| Compound | Symmetry | Theory | Volumetric mass density [g/cc] | Density of states at the Fermi energy [per eV per atom] |
|---|---|---|---|---|
| CrV2S4 | C2/m, no. 12 | revTPSS | 4.46 | 0.38 |